DFT results

[HSE] SnCuBa (P6_3/mmc), neutral interstitial tin (Sn_i), 24-atom cell, from the pure elements (remark: doubtful: it includes the strain energy of another functional's geometry): formation energy E_f = -0.4 eV
[HSE] (100)-oriented orthorhombic perovskite InBiO3 surface (Pna2_1), 11.9 Å film: valence band maximum below the vacuum level = 6.8 eV
[HSE] Sn2PtS2Se4 (P3m1), neutral S vacancy (next to 3 Sn), 36-atom cell: theoretical maximum bandgap in the neighbourhood of the Fermi energy = 0.983 eV, theoretical energy separation between the highest filled and lowest empty states = 0.983 eV
[OFR2] AlIn2As3 (Pm), tin incorporated on the aluminum sublattice (SnAl) (site 1 of 2), 1 in 4: theoretical energy separation between the highest filled and lowest empty states = 0.000 eV
[HSE03+SOC] (110)-oriented full-Heusler Pd2MgSb surface, 4.6 Å film (remark: doubtful: it includes the strain energy of another functional's geometry): surface energy per unit area = 0.7 J/m²
[optB88-vdW] CuSnSb (P3m1): density of electronic states g(E) within roughly 0.4 eV on either side of the Fermi level = 0.446 states/eV per atom
[PBEsol+DMFT] Ga4Co2Mn (P4/mmm), neutral boron at an interstitial site (B_i), 28-atom cell: largest long-lived d-shell local moment in the paramagnetic state = 2.041 Bohr magnetons, maximum equal-time d-shell moment = 2.658 Bohr magnetons
[r²SCAN] Cu2YMg (Fm-3m), titanium incorporated on the yttrium sublattice (TiY), 1 in 8: density of electronic states g(E) within roughly 0.4 eV on either side of the Fermi level = 0.618 states/eV per atom
[r²SCAN] ZrPd4Zn5 (P4/mmm), (110) surface, 6.5 Å film: surface energy per unit area = 1.4 J/m²
[HSE] RhYMg (Pnma): density of electronic states g(E) within roughly 0.4 eV on either side of the Fermi level = 0.434 states/eV per atom
[HSE] CuHfSc (I4mm), neutral copper vacancy (VCu), 27-atom cell, from the pure elements (remark: doubtful: it includes the strain energy of another functional's geometry): formation energy E_f = 1.0 eV
[DFT-LDA] AlGa2Ca5 (Fmmm): density of electronic states g(E) within roughly 0.4 eV on either side of the Fermi level = 0.863 states/eV per atom
[GGA-PBEsol] Sn3PdBa3 (P-1): density of electronic states g(E) within roughly 0.4 eV on either side of the Fermi level = 0.609 states/eV per atom
[N12-SX] (001)-oriented CaSr4O5 surface (I4/m), 5.1 Å film (remark: doubtful: it includes the strain energy of another functional's geometry): surface energy per unit area = 0.5 J/m²
[DFT-LDA] TaWCN (P-6m2), neutral N vacancy, 32-atom cell: density of electronic states g(E) within roughly 0.4 eV on either side of the Fermi level = 0.344 states/eV per atom
[GGA-PBEsol] Zn2Hg4CdMgTe8 (Cm): ΔE_f = -0.3 eV atom⁻¹
[r²SCAN] BiPtLa (P6_3mc): density of electronic states g(E) within roughly 0.4 eV on either side of the Fermi level = 0.299 states/eV per atom
[r²SCAN] Cd3ZnPt4Hf4 (P-1): density of electronic states g(E) within roughly 0.4 eV on either side of the Fermi level = 0.371 states/eV per atom, HfPtZn–HfPtCd mixing energy (Cmcm endmembers as reference) = 14.28 meV per atom
[HISS] (11-20)-oriented Cu2Sb3 surface (R-3c), 14.0 Å film: electron work function = 4.8 eV
[r²SCAN+rVV10] MgLaNi2P2 (P-3m1), (11-20) surface, 5.9 Å film: density of electronic states g(E) within roughly 0.2 eV on either side of the Fermi level = 0.504 states/eV per atom
[WC] (10-10)-oriented Al6RuSi2 surface (P-62m), 17.5 Å film: electron work function = 3.9 eV
[optB88-vdW] (010)-oriented Sr2SbSnP surface (P2_1/m), 17.6 Å film (remark: doubtful: it includes the strain energy of another functional's geometry): surface energy per unit area = 0.7 J/m²
[r²SCAN+rVV10] Bi2SrO4 (C2/m), sodium incorporated on the bismuth sublattice (NaBi) (site 2 of 2), 1 in 8: substitution energy E_sub = 2.8 eV
[r²SCAN+SOC] TaMoCuAl8 (Cm): density of electronic states g(E) within roughly 0.4 eV on either side of the Fermi level = 0.225 states/eV per atom